First-principles data

formula, space group, system, functional, remark, result, lab value
hexagonal MoO3, P63, -, DFT-r2SCAN, without LO-TO splitting, top zone-centre optical mode 986 cm^-1, "MoO3 (Pnma): highest zone-centre phonon 996 cm⁻¹ (298 K, b_u Mo-O1 stretch, infrared spectroscopy)"
tetragonal CaMg2H6, P4/mmm, -, PET-MAD-S 1.6 (machine-learned potential), -, average volume per atom 11.8 Å^3/atom, -
cubic Na4BrCl3, Pm-3m, -, SCAN, doubtful: it includes the strain energy of another functional's geometry, formation energy -2.05 eV per atom, -
Ca3Mg3N4, C2, -, MACE-MPA-0+D3(BJ) (machine-learned potential), -, formation energy -0.85 eV per atom, -
HfSiSe4, I41/amd, -, DFT-PBEsol, -, formation energy -0.73 eV per atom, -
orthorhombic LaInS3, Pnma, -, DFT (LDA), -, average volume per atom 22.4 Å^3/atom, -
TaWAu8, Cmmm, -, DFT-r2SCAN, -, minimum optical phonon frequency ω_min at the Γ point (imaginary modes negative) 40.98 cm^-1, -
perovskite Ti3AlC, -, "+2.4% biaxial strain in the (001) plane, other dimensions held", mBEEF, -, "DOS within ~0.2 eV of EF 0.633 states/eV per atom; strain energy Es 18.31 meV atom⁻¹; average in-plane normal stress (+ tensile, − compressive) 8.052 GPa", -